First-principles data

Compound	Symmetry	Theory	Magnetic moment per atom [μ_B/atom]
Li4NiZnSi2	P-4m2	PBE	0.00
OsZn2H6	Fm-3m	r2SCAN+rVV10	0.00
magnesium zirconium nitride (MgZrN₂)	P6̄m2, no. 187	r2SCAN+rVV10	0.00
Th3O4Br4	C2/m	r²SCAN	0.00
AgWSbO₆	Ima2, no. 46	r²SCAN	0.00
Lu₂SbCl₂	P3̄m1, no. 164	r2SCAN+rVV10	0.00
Th2GeAs	R-3m	r²SCAN	0.00
Ga₃Si₂HSe₃	P3̄m1, no. 164	r2SCAN+D4	0.00